Calculated properties

[SevenNet-0 (machine-learned potential)] monoclinic SrPbNb₂O₈ (C2/m): volume per atom = 18 Å³ per atom
[PBEsol] half-Heusler HfIrSb (F-43m): volume per atom = 21 Å³ per atom
[optB88-vdW] tetragonal Sc₃Ru₂Si (P4/mmm), at the lattice parameters of Sc₃Ru₂Ga: density of states within about 0.2 eV of the Fermi energy = 0.431 states/eV per atom
[r2SCAN] rhombohedral Au₂LiZn₄ (R-3m): phonon resistivity ρph perpendicular to c at T = 300 K = 7.570 uOhm cm, phonon-limited electrical resistivity ρc at 300 K = 17.81 uOhm cm, electron-phonon coupling constant λ = 0.494, electron mean free path at 300 K = 11.93 nm
[LC-ωPBE] B2NP (P3m1), +1.5% biaxial strain in the (11-20) plane: computed band gap = 5.9 eV
[r2SCAN] rhombohedral CdZn₄Se₂Te₃ (R3m), under uniaxial strain of -2% in the [1-100] direction (remark: without LO-TO splitting): highest-frequency Γ mode without LO–TO splitting = 225 cm⁻¹
[r2SCAN] tetragonal HfZrGe₂O₈ (I-4m2), ε_biax = +1.6% in the (100) plane: computed band gap = 4.9 eV
[PBEsol] hexagonal TiPtAl (P6₃/mmc), under uniaxial strain of -1.2% in the [11-20] direction: volume per atom = 15 Å³ per atom
[TM] hexagonal MgZrAg (P6₃/mmc): volume per atom = 19 Å³ per atom
[HSE06] Ba4Sr2ZrO8 (I4/mmm) (remark: doubtful: it includes the strain energy of another functional's geometry): enthalpy of mixing ΔH_mix from the Fm-3m end members Sr₆ZrO₈ and Ba₆ZrO₈ = 30.14 meV/atom
[PBEsol+SOC] rhombohedral KIrS₂ (R3m): volume per atom = 20 Å³ per atom
[r2SCAN] monoclinic Zr₅W (C2/m): lowest zone-center optical phonon frequency (negative if imaginary) = -40.96 cm⁻¹
[PBEsol] TlCdRhI6 (P312): formation energy per atom = -0.6 eV/atom
[r2SCAN+SOC] trigonal Ta₂Si (P-3m1): volume per atom = 18 Å³ per atom
[PET-MAD-S 1.6 (machine-learned potential)] trigonal CaSnTeO₆ (P312): single-crystal elastic constant C44 = 45.80 GPa, Hill-averaged Poisson ratio = 0.277, aggregate compressional wave velocity VP = 5.832 km s⁻¹, vt (polycrystal) = 3.239 km s⁻¹, Debye temperature ΘD from the average sound velocity = 451.0 K
[PBEsol] orthorhombic Mg₂CuPt₃Zn₆ (Imm2): formation energy per atom = -0.4 eV/atom
[vdW-DF2] rhombohedral Sc₂CF₂ (R-3m): volume per atom = 14 Å³ per atom
[rVV10] orthorhombic SiS (Cmc2₁) (remark: doubtful: the gap is so narrow that the bands may be crossed or inverted): computed minimum direct band gap = 0.271 eV
[HSE06] orthorhombic Rb₂Li₂ZrTe₄ (C222): computed band gap = 2.4 eV
[PET-OMAD-S (machine-learned potential)] HfTi5Mo2Ga4 (C2/m), +2.4% biaxial strain in the (001) plane: energy relative to the unstrained structure = 11.85 meV/atom, average in-plane stress (σxx + σyy)/2 (tensile > 0) = 4.783 GPa
[LDA] In3GaP3Bi (Cm) (remark: doubtful: it includes the strain energy of another functional's geometry): formation energy per atom = -0.1 eV/atom
[MACE-MPA-0 (machine-learned potential)] AgAl5 (P1): bulk modulus K = 75 GPa
[MACE-MPA-0 (machine-learned potential)] hexagonal ScLiO₂ (P6₃/mmc) (remark: without LO-TO splitting): highest-frequency Γ mode without LO–TO splitting = 893 cm⁻¹
[PBEsol] tetragonal ZrSnO₄ (P-42₁m), (2+2) SL: computed band gap = 2.7 eV